Computed values

We ran rVV10 on Sb replacing Ta in MoTaS4 (R3m) (substituted fraction x = 1/4) and found that its substitution energy E_sub is 4.68 eV. We ran r²SCAN+rVV10 on Al substituting for Ni in Ru2NiB2 (P4/mbm) (1 in 8) and found that its DOS within ~0.4 eV of E_F is 0.613 states/eV per atom.